* an extra Co atom in amorphous TiSi2O6, mean over cells' lowest sites: HSE06 on r2SCAN geometries (remark: not checked against measurements; a learned potential made the glass; charge or spin leaves the guest in some cells) double donor level (2+/1+) above Ev 3.34 eV